DFT results

Compound	System	Theory	Remark	Result
one HF molecule on free-standing monolayer h-BN with a divacancy	dissociated and chemisorbed	HSE06-D3(BJ) on r2SCAN+rVV10 geometries	bonds of the sheet break open; one such state, which may not be the lowest	calculated electronic bandgap at the Gamma point (periodic sheet, 70 atoms) 4.57 eV
free-standing monolayer 1H-WSe2 with one Se vacancy in the upper face	in a periodic sheet of 80 atoms	HSE06-D3(BJ) on r2SCAN+rVV10 geometries	-	calculated gap between the filled and empty levels at Γ 1.74 eV
one Ne atom on free-standing monolayer h-BN with a four-atom hole (one N and its three neighbours) whose 6 rim atoms are replaced by O	permeation TS	HSE06-D3(BJ) on r2SCAN+rVV10 geometries	-	calculated electronic bandgap at the Gamma point (periodic sheet, 68 atoms) 5.85 eV
one He atom on free-standing monolayer 1T-HfS2 with one S vacancy in the upper face	permeation TS	HSE06-D3(BJ) on r2SCAN+rVV10 geometries	-	calculated electronic bandgap at the Gamma point (periodic sheet, 47 atoms) 0.36 eV
free-standing monolayer 1H-MoS2 with O in place of one S of the upper face	in a periodic sheet of 81 atoms	HSE06-D3(BJ) on r2SCAN+rVV10 geometries	-	calculated gap between the filled and empty levels at Γ 2.12 eV
lone O atom on a single substrate-free layer of pristine 2D h-BN	permeation TS	HSE06-D3(BJ) on r2SCAN+rVV10 geometries	bonds of the sheet break open	calculated electronic bandgap at the Gamma point (periodic sheet, 72 atoms) 5.38 eV